Computed values

Formula, System, Method, Remark, Result
polar orthorhombic (Pca21) ZrO2 with Mg on 3.12% of the cation sites and compensating vacancies on 1.56% of the O sites, "(111) film at -2% biaxial strain, one quasi-random Zr31MgO63 cell, single domain, axis 1 the long one and 3 along the polarization as counted from fluorite", r²SCAN+rVV10, not checked against measurements, "effective piezoelectric coefficient d33,f of a clamped film along the film normal -3.71 pm/V"
wurtzite AlN with 8.33% B on the cation sublattice, "(0001) film at +3% biaxial strain, one quasi-random Al44B4N48 cell, single domain", DFT-PBEsol, the same calculation in r2SCAN+rVV10 missed its lab check, "effective piezoelectric coefficient d33,f of a clamped film along the film normal 8.21 pm/V"
polar o-ZrO2 with 6.25% of the cations replaced by Ga and 1.56% of the O sites left vacant as compensation, "(001) film at +1% biaxial strain, one quasi-random Zr30Ga2O63 cell, single domain, axis 1 the long one and 3 along the polarization as counted from fluorite", DFT (LDA), not checked against measurements, "effective piezoelectric coefficient d33,f of a clamped film along the film normal -4.71 pm/V"
Ce-doped polar orthorhombic HfO2 (Pca2₁) with Ce on 12.5% of cation sites, "(111) film at +2% biaxial strain, one quasi-random Hf28Ce4O64 cell, single domain, axis 1 the long one and 3 along the polarization as counted from fluorite", DFT-PBEsol, not checked against measurements, "effective piezoelectric coefficient d33,f of a clamped film along the film normal -1.02 pm/V"
polar o-Hf0.5Zr0.5O2 with 6.25% of the cations replaced by Ga and 1.56% of the O sites left vacant as compensation, "(111) film at 0% biaxial strain, one quasi-random Hf15Zr15Ga2O63 cell, single domain, axis 1 the long one and 3 along the polarization as counted from fluorite", DFT-r2SCAN, not checked against measurements, "effective piezoelectric coefficient d33,f of a clamped film along the film normal -4.04 pm/V"
polar orthorhombic (Pca21) HfO2 with Ti on 12.5% of the cation sites, "(001) film at -2% biaxial strain, one quasi-random Hf28Ti4O64 cell, single domain, axis 1 the long one and 3 along the polarization as counted from fluorite", DFT-r2SCAN, not checked against measurements, "effective piezoelectric coefficient d33,f of a clamped film along the film normal -1.63 pm/V"
wurtzite AlN with Lu on 33.3% of the cation sites, "(0001) film at +2% biaxial strain, one quasi-random Al32Lu16N48 cell, single domain", r²SCAN+rVV10, this method missed its lab check, "effective piezoelectric coefficient d33,f of a clamped film along the film normal 13.58 pm/V"
polar o-Hf0.5Zr0.5O2 with 12.5% of the cations replaced by Gd and 3.12% of the O sites left vacant as compensation, "(111) film at +2% biaxial strain, one quasi-random Hf14Zr14Gd4O62 cell, single domain, axis 1 the long one and 3 along the polarization as counted from fluorite", DFT-PBEsol, not checked against measurements; the polar phase is strongly distorted; functionals disagree widely, "effective piezoelectric coefficient d33,f of a clamped film along the film normal 8.01 pm/V"
polar o-ZrO2 with 6.25% of the cations replaced by Sc and 1.56% of the O sites left vacant as compensation, "(001) film at 0% biaxial strain, one quasi-random Zr30Sc2O63 cell, single domain, axis 1 the long one and 3 along the polarization as counted from fluorite", DFT-r2SCAN, not checked against measurements, "effective piezoelectric coefficient d33,f of a clamped film along the film normal -3.31 pm/V"
Sn-doped polar orthorhombic ZrO2 (Pca2₁) with Sn on 25% of cation sites, "stress-free, one quasi-random Zr24Sn8O64 cell, single domain, axis 1 the long one and 3 along the polarization as counted from fluorite", DFT-PBEsol, not checked against measurements, "d33,f with in-plane substrate clamping, along c -9.45 pm/V"
polar o-Hf0.5Zr0.5O2 with 6.25% of the cations replaced by Al and 1.56% of the O sites left vacant as compensation, "(111) film at -1% biaxial strain, one quasi-random Hf15Zr15Al2O63 cell, single domain, axis 1 the long one and 3 along the polarization as counted from fluorite", DFT-PBEsol, not checked against measurements, "effective piezoelectric coefficient d33,f of a clamped film along the film normal -6.61 pm/V"
polar o-ZrO2 with 6.25% of the cations replaced by La and 1.56% of the O sites left vacant as compensation, "(001) film at -3% biaxial strain, one quasi-random Zr30La2O63 cell, single domain, axis 1 the long one and 3 along the polarization as counted from fluorite", DFT (LDA), not checked against measurements; functionals disagree widely, "effective piezoelectric coefficient d33,f of a clamped film along the film normal -2.52 pm/V"
wurtzite GaN with 16.7% Zn and 16.7% Zr on the cation sublattice, "(0001) film at +2% biaxial strain, one quasi-random Ga32Zn8Zr8N48 cell, single domain", DFT-r2SCAN, the same calculation in r2SCAN+rVV10 missed its lab check, "effective piezoelectric coefficient d33,f of a clamped film along the film normal 9.24 pm/V"
polar orthorhombic (Pca21) HfO2 with Mg on 6.25% of the cation sites and compensating vacancies on 3.12% of the O sites, "(111) film at 0% biaxial strain, one quasi-random Hf30Mg2O62 cell, single domain, axis 1 the long one and 3 along the polarization as counted from fluorite", DFT-r2SCAN, not checked against measurements, "effective piezoelectric coefficient d33,f of a clamped film along the film normal -1.04 pm/V"
polar orthorhombic (Pca21) HfO2 with Y on 12.5% of the cation sites and compensating vacancies on 3.12% of the O sites, "(001) film at 0% biaxial strain, one quasi-random Hf28Y4O62 cell, single domain, axis 1 the long one and 3 along the polarization as counted from fluorite", DFT-PBEsol, not checked against measurements, "effective piezoelectric coefficient d33,f of a clamped film along the film normal -1.70 pm/V"
polar o-ZrO2 with 3.12% of the cations replaced by Ca and 1.56% of the O sites left vacant as compensation, "(001) film at -1% biaxial strain, one quasi-random Zr31CaO63 cell, single domain, axis 1 the long one and 3 along the polarization as counted from fluorite", DFT-r2SCAN, not checked against measurements, "effective piezoelectric coefficient d33,f of a clamped film along the film normal -2.46 pm/V"
polar orthorhombic (Pca21) HfO2, "(011) film at -3% biaxial strain, single domain, axis 1 the long one and 3 along the polarization as counted from fluorite", DFT-r2SCAN, not checked against measurements, "effective piezoelectric coefficient d33,f of a clamped film along the film normal 0.01 pm/V"
polar orthorhombic (Pca21) ZrO2 with Sr on 6.25% of the cation sites and compensating vacancies on 3.12% of the O sites, "(111) film at -2% biaxial strain, one quasi-random Zr30Sr2O62 cell, single domain, axis 1 the long one and 3 along the polarization as counted from fluorite", DFT-r2SCAN, not checked against measurements; functionals disagree widely, "effective piezoelectric coefficient d33,f of a clamped film along the film normal -6.52 pm/V"
wurtzite Al0.67Sc0.33N with 16.7% B on the cation sublattice, "(0001) film at +1% biaxial strain, one quasi-random Al24Sc16B8N48 cell, single domain", DFT-PBEsol, the same calculation in r2SCAN+rVV10 missed its lab check, "effective piezoelectric coefficient d33,f of a clamped film along the film normal 18.06 pm/V"
wurtzite GaN with Gd on 33.3% of the cation sites, "(0001) film at +1% biaxial strain, one quasi-random Ga32Gd16N48 cell, single domain", r²SCAN+rVV10, this method missed its lab check, "effective piezoelectric coefficient d33,f of a clamped film along the film normal 8.23 pm/V"
"polar orthorhombic (Pca21) ZrO2 with La on 6.25% of the cation sites, Si on 3.12% of the cation sites and compensating vacancies on 1.56% of the O sites", "stress-free, one quasi-random Zr29La2SiO63 cell, single domain, axis 1 the long one and 3 along the polarization as counted from fluorite", r²SCAN+rVV10, not checked against measurements, "d33,f with in-plane substrate clamping, along c -6.15 pm/V"
polar o-HfO2 with 6.25% of the cations replaced by Lu and 1.56% of the O sites left vacant as compensation, "(001) film at 0% biaxial strain, one quasi-random Hf30Lu2O63 cell, single domain, axis 1 the long one and 3 along the polarization as counted from fluorite", DFT-PBEsol, not checked against measurements, "effective piezoelectric coefficient d33,f of a clamped film along the film normal -3.17 pm/V"
wurtzite AlN with 16.7% Y on the cation sublattice, "(0001) film at -1% biaxial strain, one quasi-random Al40Y8N48 cell, single domain", DFT (LDA), the same calculation in r2SCAN+rVV10 missed its lab check, "effective piezoelectric coefficient d33,f of a clamped film along the film normal 5.89 pm/V"
polar orthorhombic (Pca21) Hf0.5Zr0.5O2, "(111) film at -2% biaxial strain, one quasi-random Hf16Zr16O64 cell, single domain, axis 1 the long one and 3 along the polarization as counted from fluorite", DFT (LDA), not checked against measurements, "effective piezoelectric coefficient d33,f of a clamped film along the film normal -2.74 pm/V"
polar o-Hf0.5Zr0.5O2 with 18.8% of the cations replaced by Dy and 4.69% of the O sites left vacant as compensation, "stress-free, one quasi-random Hf13Zr13Dy6O61 cell, single domain, axis 1 the long one and 3 along the polarization as counted from fluorite", DFT-HSE06, not checked against measurements; the polar phase is strongly distorted; a more distorted form of the stress-free polar phase is lower; functionals disagree widely, "d33,f with in-plane substrate clamping, along c -0.57 pm/V"
wurtzite AlN with 16.7% Ca and 16.7% Hf on the cation sublattice, "(0001) film at +2% biaxial strain, one quasi-random Al32Ca8Hf8N48 cell, single domain", DFT-r2SCAN, the same calculation in r2SCAN+rVV10 missed its lab check, "effective piezoelectric coefficient d33,f of a clamped film along the film normal 11.12 pm/V"
Ce-doped polar orthorhombic HfO2 (Pca2₁) with Ce on 6.25% of cation sites, "(111) film at +3% biaxial strain, one quasi-random Hf30Ce2O64 cell, single domain, axis 1 the long one and 3 along the polarization as counted from fluorite", DFT-PBEsol, not checked against measurements; functionals disagree widely, "effective piezoelectric coefficient d33,f of a clamped film along the film normal -0.33 pm/V"
wurtzite GaN with 16.7% Zn and 16.7% Ti on the cation sublattice, "(0001) film at +2% biaxial strain, one quasi-random Ga32Zn8Ti8N48 cell, single domain", DFT (LDA), the same calculation in r2SCAN+rVV10 missed its lab check, "effective piezoelectric coefficient d33,f of a clamped film along the film normal 5.41 pm/V"
wurtzite AlN with 16.7% Mg and 16.7% Zr on the cation sublattice, "(0001) film at -3% biaxial strain, one quasi-random Al32Mg8Zr8N48 cell, single domain", DFT (LDA), the same calculation in r2SCAN+rVV10 missed its lab check, "effective piezoelectric coefficient d33,f of a clamped film along the film normal 5.87 pm/V"
polar orthorhombic (Pca21) Hf0.5Zr0.5O2 with Ba on 6.25% of the cation sites and compensating vacancies on 3.12% of the O sites, "(111) film at +2% biaxial strain, one quasi-random Hf15Zr15Ba2O62 cell, single domain, axis 1 the long one and 3 along the polarization as counted from fluorite", r²SCAN+rVV10, not checked against measurements; the polar phase is strongly distorted; functionals disagree widely, "effective piezoelectric coefficient d33,f of a clamped film along the film normal -0.03 pm/V"
"HfO2 (polar orthorhombic, No. 29) doped with La and Nb on 6.25% and 6.25% of the cation sites respectively", "(001) film at -2% biaxial strain, one quasi-random Hf28La2Nb2O64 cell, single domain, axis 1 the long one and 3 along the polarization as counted from fluorite", DFT-r2SCAN, not checked against measurements, "effective piezoelectric coefficient d33,f of a clamped film along the film normal -1.98 pm/V"
wurtzite GaN with Sc on 33.3% of the cation sites, "(0001) film at +2% biaxial strain, one quasi-random Ga32Sc16N48 cell, single domain", DFT-PBEsol, the same calculation in r2SCAN+rVV10 missed its lab check, "effective piezoelectric coefficient d33,f of a clamped film along the film normal 13.91 pm/V"